Computed values

Crystal; Symmetry; Functional; Result
sodium zirconium tin selenide (Na2ZrSn3Se6); C2/m; r2SCAN+rVV10; "average partial charge on sodium by Bader partitioning 0.85 e; average partial charge on zirconium by Bader partitioning 2.00 e; average partial charge on tin by Bader partitioning 0.98 e; average partial charge on selenium by Bader partitioning -1.11 e"
CaYPd5Si2; P4/mmm; DFT-r2SCAN; "average partial charge on calcium by Bader partitioning 1.34 e; average partial charge on yttrium by Bader partitioning 1.85 e; average partial charge on palladium by Bader partitioning -0.74 e; average partial charge on silicon by Bader partitioning 0.26 e"
Y6NiIr intermetallic; Pmc21; DFT-r2SCAN; "average partial charge on yttrium by Bader partitioning 0.96 e; average partial charge on nickel by Bader partitioning -2.62 e; average partial charge on iridium by Bader partitioning -3.15 e"
Pt2GaSn intermetallic; P-6m2; DFT-r2SCAN; "average partial charge on platinum by Bader partitioning -0.88 e; average partial charge on gallium by Bader partitioning 0.77 e; average partial charge on tin by Bader partitioning 0.99 e"
YTiZn4 intermetallic; F-43m; DFT-r2SCAN; "average partial charge on yttrium by Bader partitioning 1.46 e; average partial charge on titanium by Bader partitioning 0.88 e; average partial charge on zinc by Bader partitioning -0.59 e"
gadolinium iridium silicide (GdIrSi3); I4mm; DFT-r2SCAN; "average partial charge on gadolinium by Bader partitioning 1.64 e; average partial charge on iridium by Bader partitioning -2.60 e; average partial charge on silicon by Bader partitioning 0.32 e"
Pd4GaAs; Pnma; DFT-r2SCAN; "average partial charge on palladium by Bader partitioning -0.18 e; average partial charge on gallium by Bader partitioning 0.62 e; average partial charge on arsenic by Bader partitioning 0.11 e"
sodium manganese chloride (Na2MnCl4); Pbam; r2SCAN+U; "average partial charge on sodium by Bader partitioning 0.89 e; average partial charge on manganese by Bader partitioning 1.46 e; average partial charge on chlorine by Bader partitioning -0.81 e"
silver bismuth gold chloride (Ag2BiAuCl6); P1; r2SCAN+rVV10; "average partial charge on silver by Bader partitioning 0.60 e; average partial charge on bismuth by Bader partitioning 1.74 e; average partial charge on gold by Bader partitioning 0.36 e; average partial charge on chlorine by Bader partitioning -0.55 e"
rhombohedral tungsten(IV) sulfide; -; r2SCAN+rVV10; "average partial charge on tungsten by Bader partitioning 1.45 e; average partial charge on sulfur by Bader partitioning -0.73 e"
MgZr4Au5; P4/mmm; DFT-r2SCAN; "average partial charge on magnesium by Bader partitioning 1.60 e; average partial charge on zirconium by Bader partitioning 1.49 e; average partial charge on gold by Bader partitioning -1.51 e"
Tl4SeI2; Pbam; r2SCAN+rVV10; "average partial charge on thallium by Bader partitioning 0.52 e; average partial charge on selenium by Bader partitioning -0.91 e; average partial charge on iodine by Bader partitioning -0.58 e"
Ba3Pd8Ag intermetallic; R3m; DFT-r2SCAN; "average partial charge on barium by Bader partitioning 1.20 e; average partial charge on palladium by Bader partitioning -0.46 e; average partial charge on silver by Bader partitioning 0.06 e"
magnesium ruthenium rhodium antimonide (MgRuRhSb); F-43m; DFT-r2SCAN; "average partial charge on magnesium by Bader partitioning 1.62 e; average partial charge on ruthenium by Bader partitioning -0.90 e; average partial charge on rhodium by Bader partitioning -0.99 e; average partial charge on antimony by Bader partitioning 0.27 e"
MgCdTe2; P3m1; r2SCAN+rVV10; "average partial charge on magnesium by Bader partitioning 1.60 e; average partial charge on cadmium by Bader partitioning 0.62 e; average partial charge on tellurium by Bader partitioning -1.11 e"
barium copper uranium sulfide (BaCuUS4); P21/m; DFT-r2SCAN; "average partial charge on barium by Bader partitioning 1.50 e; average partial charge on copper by Bader partitioning 0.51 e; average partial charge on uranium by Bader partitioning 2.12 e; average partial charge on sulfur by Bader partitioning -1.03 e"